With HSEsol, we obtain for RbLi3TiS4 (P-1) a computed bandgap energy of 3.4 eV.

With r2SCAN+U+rVV10, we obtain for Tl2Fe2Cl7 (Imma, #74) a computed bandgap energy of 1.3 eV.